According to RPBE on r²SCAN geometries, Mn migration by the interstitial mechanism in Hf (P63/mmc) (remark: the same calculation in r2SCAN missed its lab check) has a highest saddle-point energy relative to the substitutional solute of 1.57 eV.
According to optB86b-vdW on r²SCAN geometries, Beᵢ migration in Nb (No. 229) (remark: the same calculation in r2SCAN missed its lab check) has a highest saddle-point energy relative to the substitutional solute of 1.77 eV.
At the optB86b-vdW on r²SCAN geometries level, Irᵢ migration in Ta (No. 136) (remark: the same calculation in r2SCAN missed its lab check) shows a highest saddle-point energy relative to the substitutional solute of 4.35 eV.
At the optB86b-vdW on r²SCAN geometries level, Feᵢ migration in W (No. 223) (remark: the same calculation in r2SCAN missed its lab check) shows a highest saddle-point energy relative to the substitutional solute of 4.81 eV.